Formula  Symmetry  Method  zz component of the Cu electric-field-gradient tensor in its principal axis system [×10²¹ V/m²]  Cu-site field-gradient asymmetry parameter  Magnitude of the Cu quadrupole coupling constant [MHz]  Highest Cu NQR frequency [MHz]
Ba<sub>2</sub>CuSn<sub>3</sub> intermetallic  Fmmm  r2SCAN meta-GGA  3.60  0.05  19.1  9.57